First-principles data

DFT-PBE predicts that A15 Nb3Sb (remark: doubtful) has a DOS within ~0.2 eV of EF of 0.500 states/eV per atom.
SCAN predicts that rock-salt cadmium selenide ([111] axis strained uniaxially by +2.4%) (remark: doubtful) has a DOS within ~0.2 eV of EF of 0.089 states/eV per atom.
WC predicts that Ni3Co4Fe (space group P-4m2) has a DOS within ~0.2 eV of EF of 0.841 states/eV per atom, a spin polarisation near the Fermi level of -63.48 % and a maximum site-projected spin moment of 2.691 Bohr magnetons.
DFT-r2SCAN predicts that TaMoCSi (space group R3m) (-0.8% biaxial strain in the (0001) plane) has a DOS within ~0.2 eV of EF of 0.759 states/eV per atom, an average electron speed at the Fermi level of 4.018 10⁵ m/s, a strain-induced change in total energy of 1.102 meV/atom and a mean in-plane stress (negative in compression) of -1.642 GPa.